Calculated properties

Task: estimate the DLPNO-CCSD(T)/CBS//B3LYP-D4 plus ωB97M-V/SMD solvation with no outer waters and a literature proton hydration energy result for the reaction [WO2F2(OH)(H2O)]⁻(aq) ⇌ [WO2F2(OH)2]²⁻(aq) + H⁺(aq) (remark: the same calculation in ωB97M-V/SMD missed its lab check; the method's mean absolute error on like measurements is 4.4 log units).
Answer: pKa at 25 °C 11.9

Q: What does ωB97M-V/SMD//B3LYP-D4 with no outer waters and a literature proton hydration energy give for the aqueous equilibrium [Bi(C2H3N3)(H2O)7]³⁺ ⇌ [Bi(C2H3N3)(OH)(H2O)4]²⁺ + 2 H2O + H⁺ (ligand, in any protonation state: 1,2,4-triazole) (remark: this method missed its lab check; the method's mean absolute error on like measurements is 4.1 log units)?
A: The pKa at 25 °C is -3.2 and the standard Gibbs energy of reaction at 25 °C is -18.0 kJ/mol.

Q: What does ωB97M-V/SMD//B3LYP-D4 with no outer waters and a literature proton hydration energy give for the aqueous equilibrium [CoCl5(H2O)]²⁻ ⇌ [CoCl5(OH)]³⁻ + H⁺ (remark: this method missed its lab check; the method's mean absolute error on like measurements is 4.1 log units; a closed shell was kept, though an open one is lower; a species may have a lower form)?
A: The pKa at 25 °C is 16.1 and the standard Gibbs energy of reaction at 25 °C is 91.7 kJ/mol.

Q: What does ωB97M-V/SMD//B3LYP-D4 with no outer waters and a literature proton hydration energy give for the formation of neutral [PO(OH)3] and H⁺ from the [P(OH)4]⁺ cation in water (remark: this method missed its lab check; the method's mean absolute error on like measurements is 4.1 log units)?
A: The pKa at 25 °C is -12.1 and the standard Gibbs energy of reaction at 25 °C is -68.9 kJ/mol.

Task: estimate the ωB97M-V/SMD//B3LYP-D4 with 12 explicit outer waters result for the aqueous equilibrium [WO2(H3SiO4)(OH)(H2O)2] ⇌ [WO3(H3SiO4)]⁻ + 2 H2O + H⁺ (ligand, in any protonation state: silicate) (remark: this method missed its lab check; the method's mean absolute error on like measurements is 1.6 log units).
Answer: pKa at 25 °C 3.4 and standard Gibbs energy of reaction at 25 °C 19.2 kJ/mol

Q: What does r2SCAN-D4/SMD//B3LYP-D4 with no outer waters and a literature proton hydration energy give for the aqueous equilibrium [ZrCl2(OH)2(H2O)2] ⇌ [ZrCl2(OH)3(H2O)]⁻ + H⁺ (remark: the same calculation in ωB97M-V/SMD missed its lab check; the method's mean absolute error on like measurements is 4.0 log units)?
A: The pKa at 25 °C is 4.9.

Q: What does PBE0-D3(BJ)/SMD//B3LYP-D4 with no outer waters and a literature proton hydration energy give for the deprotonation of [Pd(OH)2(H2O)4]²⁺ in water to give [Pd(OH)3(H2O)3]⁺ and H⁺ (remark: the same calculation in ωB97M-V/SMD missed its lab check; the method's mean absolute error on like measurements is 4.1 log units)?
A: The pKa at 25 °C is -7.6.

Q: What does PBE0-D3(BJ)/SMD//B3LYP-D4 with 12 explicit outer waters give for the aqueous-phase deprotonation [Cr(C3H4N2)(H2O)5]³⁺ → [Cr(C3H4N2)(OH)(H2O)4]²⁺ + H⁺ (ligand, in any protonation state: pyrazole) (remark: the same calculation in ωB97M-V/SMD missed its lab check; the method's mean absolute error on like measurements is 2.2 log units)?
A: The pKa at 25 °C is 0.7.

Q: What does ωB97M-V/SMD//B3LYP-D4 with 12 explicit outer waters give for the aqueous equilibrium [Ce(C3H2O4)(H2O)8]⁺ ⇌ [Ce(C3H2O4)(OH)(H2O)6] + H2O + H⁺ (ligand, in any protonation state: malonate) (remark: this method missed its lab check; the method's mean absolute error on like measurements is 1.6 log units)?
A: The pKa at 25 °C is 5.1 and the standard Gibbs energy of reaction at 25 °C is 29.1 kJ/mol.

Task: estimate the LC-ωPBE-D3(BJ)/SMD//B3LYP-D4 with no outer waters and a literature proton hydration energy result for the aqueous acid–base equilibrium [Al(C2H5O7P2)(H2O)4] ⇌ H⁺ + [Al(C2H5O7P2)(OH)(H2O)3]⁻ (ligand, in any protonation state: 1-hydroxyethane-1,1-diphosphonate) (remark: the same calculation in ωB97M-V/SMD missed its lab check; the method's mean absolute error on like measurements is 4.1 log units).
Answer: pKa at 25 °C 5.7

Task: estimate the DLPNO-CCSD(T)/CBS//B3LYP-D4 plus ωB97M-V/SMD solvation with no outer waters and a literature proton hydration energy result for the conversion of [TiF3(OH)(H2O)2] to [TiF3(OH)2]⁻ in water by H⁺ dissociation coupled with H2O elimination (remark: the same calculation in ωB97M-V/SMD missed its lab check; the method's mean absolute error on like measurements is 4.4 log units).
Answer: pKa at 25 °C 4.9

Task: estimate the r2SCAN-D4/SMD//B3LYP-D4 with 12 explicit outer waters result for the aqueous-phase deprotonation [Fe(C6H5N3)(H2O)5]³⁺ → [Fe(C6H5N3)(OH)(H2O)4]²⁺ + H⁺ (ligand, in any protonation state: benzotriazole) (remark: the same calculation in ωB97M-V/SMD missed its lab check; the method's mean absolute error on like measurements is 2.6 log units; a structure keeps a stray imaginary mode).
Answer: pKa at 25 °C 0.1